First-principles data

At the ωB97X-D3(BJ) level, the reactant complex of the gas-phase ligand exchange Mo(CH2CHCH2)Cp(CO)2 + AlH(CH3)2 → MoHCp(CO)2 + Al(CH2CHCH2)(CH3)2 (singlet) shows a Mo-C distance (bond that the reaction breaks) of 2.20 Å, a Mo-C Mayer bond order (bond that the reaction breaks) of 1.98, a Al-H distance (bond that the reaction breaks) of 1.61 Å, a Al-H Mayer bond order (bond that the reaction breaks) of 0.90, a Mo-H distance (bond that the reaction forms) of 4.06 Å and a Mo-H Mayer bond order (bond that the reaction forms) of 0.00.

According to ωB97X-D3(BJ), the product complex of the gas-phase protolysis MoHCp(CO)3 + HCl → MoHCl(CO)3 + CpH (singlet) has a Mo-C distance (bond that the reaction breaks) of 2.25 Å, a Mo-C Mayer bond order (bond that the reaction breaks) of 2.49, a H-Cl distance (bond that the reaction breaks) of 2.52 Å, a H-Cl Mayer bond order (bond that the reaction breaks) of 0.03, a Mo-Cl distance (bond that the reaction forms) of 2.52 Å and a Mo-Cl Mayer bond order (bond that the reaction forms) of 0.88.

At the ωB97X-D3(BJ) level, the gas-phase protolysis MoCp2Cl2 + HCOOH → Mo(HCOO)CpCl2 + CpH shows a Mo-C distance (reacting bond in the first reactant) of 2.22 Å, a Mo-C Mayer bond order (reacting bond in the first reactant) of 2.61, a Hirshfeld charge on the Mo in the first reactant of 0.50 e, a H-O distance (reacting bond in the second reactant) of 0.97 Å and a H-O Mayer bond order (reacting bond in the second reactant) of 0.95.